LDA gives BeTe (beryllium telluride) [Fm$\bar{3}$m] a formation energy from the elements of 0.11 eV atom⁻¹.

optB88-vdW gives Al$_4$InN$_5$ [I$\bar{4}$] (remark: doubtful: it includes the strain energy of another functional's geometry) a formation energy from the elements of -1.35 eV atom⁻¹.

BLYP gives Mo$_2$AlInO$_8$ [P$\bar{3}$m1] a formation energy from the elements of -2.31 eV atom⁻¹.

MACE-MPA-0+D3(BJ) (machine-learned potential) predicts that SiSeS [P2$_1$] has a formation energy from the elements of -0.59 eV atom⁻¹.